Computed values

At the HSE06 hybrid DFT level, Sc<sub>3</sub>Co<sub>2</sub>Ni [No. 123] shows a calculated electronic band gap of 0.00 eV.
At the mBEEF level, Ag<sub>3</sub>Cd<sub>2</sub>BiO<sub>6</sub> [No. 12] shows a calculated electronic band gap of 0.00 eV.
At the LAK level, SrPd<sub>2</sub>P<sub>2</sub> [No. 123] shows a calculated electronic band gap of 0.00 eV. Measurements on SrPd2P2 (ThCr2Si2 type, I4/mmm) find a band gap of 0 eV (a metal, no gap).
At the HSE06 hybrid DFT level, BeMg3Te4 [Cm] (-1.5% uniaxial strain along [010]) shows a calculated electronic band gap of 3.07 eV.